Simulation summary

crystal & space group & method & n (E ∥ b, λ = 589 nm) & index of refraction at 5° to the a-axis for a wavelength of 589 nm & refractive index at 589 nm for light polarized nearly perpendicular to the ab plane \\
\hline
monoclinic SrHf(AsO$_4$)$_2$ & C2/m & r²SCAN shifted to the HSE06 gap & 1.73 & 1.74 & 1.77 \\